At the r2SCAN meta-GGA level, TiGeAs (P4/nmm, tetragonal) shows a ρ of 6.52 g cm⁻³, a formation energy with respect to competing phases of 129 meV/atom, a cohesive energy per atom of 4.39 eV atom⁻¹ and a density of states at the Fermi level of 0.35 per eV per atom.

At the DFT (PBEsol) level, NiGe$_3$ (Im$\bar{3}$, cubic) shows a ρ of 6.50 g cm⁻³, a formation energy with respect to competing phases of 161 meV/atom and a density of states at the Fermi level of 0.42 per eV per atom.

At the r2SCAN meta-GGA level, FrH (Fm$\bar{3}$m, cubic) shows a ρ of 5.41 g cm⁻³ and a formation energy with respect to competing phases of -59 meV/atom.

At the r2SCAN+rVV10 level, CeSr$_2$S$_4$ (Pbam, orthorhombic) shows a ρ of 3.95 g cm⁻³, a formation energy with respect to competing phases of 22 meV/atom and a cohesive energy per atom of 5.22 eV atom⁻¹.

Experimentally, FeTe (tetragonal, P4/nmm) has a density of 6.8 g/cm³ (298 K). According to r2SCAN meta-GGA, FeTe (P6$_3$/mmc, hexagonal) has a ρ of 7.28 g cm⁻³.

According to r2SCAN+rVV10, BeCdAs4 (Pc) has a ρ of 5.11 g cm⁻³, a formation energy with respect to competing phases of 74 meV/atom and a cohesive energy per atom of 3.02 eV atom⁻¹.

At the r2SCAN meta-GGA level, Ga2In7CdON9 (Pmc2_1) shows a ρ of 6.77 g cm⁻³, a formation energy with respect to competing phases of 45 meV/atom and a cohesive energy per atom of 3.78 eV atom⁻¹.

According to r2SCAN meta-GGA, Co$_3$Mn (Cmcm, orthorhombic) has a ρ of 8.34 g cm⁻³, a formation energy with respect to competing phases of 13 meV/atom, a cohesive energy per atom of 4.46 eV atom⁻¹ and a density of states at the Fermi level of 0.61 per eV per atom.